{"compound": "β-MoSi2", "space_group": "P6222", "system": "interstitial P", "method": "HSE06 hybrid DFT", "dNN(P–Si) at q = +1 [angstrom]": 2.03}